First-principles data

According to PET-OMAD-S+D3(BJ) (machine-learned potential), cuprite Cu2O (+1% biaxial strain in the (110) plane) has an energy difference ΔE with respect to the unstrained lattice of 0.206 meV/atom and an avg. in-plane stress (+ = tension) of -0.168 GPa.